Calculated properties

- TaNb(PO₄)₃ [R3c]: r²SCAN Bader volume averaged over Ta sites 9.0 Å3, Bader volume averaged over Nb sites 10.3 Å3, Bader volume averaged over P sites 2.8 Å3, Bader volume averaged over O sites 16.5 Å3
- Rb₄AgBr₃ [Cmmm]: r²SCAN+rVV10 Bader volume averaged over Rb sites 30.5 Å3, Bader volume averaged over Ag sites 55.1 Å3, Bader volume averaged over Br sites 49.9 Å3
- C₈H₃Br₂NO₂ [P1̄]: r²SCAN+rVV10 Bader volume averaged over C sites 9.3 Å3, Bader volume averaged over H sites 4.8 Å3, Bader volume averaged over O sites 18.9 Å3, Bader volume averaged over N sites 13.6 Å3, Bader volume averaged over Br sites 34.4 Å3
- Hf₂ZnN [R3̄m]: r²SCAN Bader volume averaged over Hf sites 14.0 Å3, Bader volume averaged over Zn sites 21.6 Å3, Bader volume averaged over N sites 11.8 Å3
- Ba₃Pt₂ [R3̄c]: r²SCAN Bader volume averaged over Ba sites 35.0 Å3, Bader volume averaged over Pt sites 44.9 Å3
- Ti₃CoIr₂GaAl₂ [Amm2]: r²SCAN Bader volume averaged over Ti sites 9.7 Å3, Bader volume averaged over Co sites 21.1 Å3, Bader volume averaged over Ir sites 25.6 Å3, Bader volume averaged over Ga sites 14.6 Å3, Bader volume averaged over Al sites 7.5 Å3
- Zr₃Mn [Immm]: r²SCAN Bader volume averaged over Zr sites 20.9 Å3, Bader volume averaged over Mn sites 22.8 Å3
- La₆AgAu₃ [P2₁/m]: r²SCAN Bader volume averaged over La sites 26.4 Å3, Bader volume averaged over Ag sites 35.8 Å3, Bader volume averaged over Au sites 34.0 Å3
- Y₂Sc₄In₃C₃ [C2/c]: r²SCAN Bader volume averaged over Y sites 16.6 Å3, Bader volume averaged over Sc sites 11.2 Å3, Bader volume averaged over In sites 33.8 Å3, Bader volume averaged over C sites 18.8 Å3
- CaMg₃Al₈ [P3m1]: r²SCAN Bader volume averaged over Ca sites 13.8 Å3, Bader volume averaged over Mg sites 7.4 Å3, Bader volume averaged over Al sites 24.1 Å3
- La₂PtO₄ [I4/mmm]: r²SCAN Bader volume averaged over La sites 17.9 Å3, Bader volume averaged over Pt sites 19.2 Å3, Bader volume averaged over O sites 12.4 Å3
- Rb3LiPa2S6 [C2/m]: r²SCAN+rVV10 Bader volume averaged over Rb sites 27.5 Å3, Bader volume averaged over Li sites 4.4 Å3, Bader volume averaged over Pa sites 20.5 Å3, Bader volume averaged over S sites 34.0 Å3
- matlockite (lead chloride fluoride) [P4/nmm]: r²SCAN Bader volume averaged over Pb sites 20.9 Å3, Bader volume averaged over Cl sites 27.6 Å3, Bader volume averaged over F sites 12.8 Å3
- C₁₅H₁₄N₄O₆ [P1̄]: r²SCAN+rVV10 Bader volume averaged over C sites 9.4 Å3, Bader volume averaged over H sites 5.8 Å3, Bader volume averaged over O sites 14.9 Å3, Bader volume averaged over N sites 10.2 Å3
- Sr2Ir2In3 [C2/m]: r²SCAN Bader volume averaged over Sr sites 19.7 Å3, Bader volume averaged over Ir sites 28.9 Å3, Bader volume averaged over In sites 24.2 Å3
- BaLuAgSe₂S [Cmcm]: r²SCAN+rVV10 Bader volume averaged over Ag sites 19.2 Å3, Bader volume averaged over Ba sites 26.1 Å3, Bader volume averaged over Lu sites 14.5 Å3, Bader volume averaged over Se sites 32.2 Å3, Bader volume averaged over S sites 25.5 Å3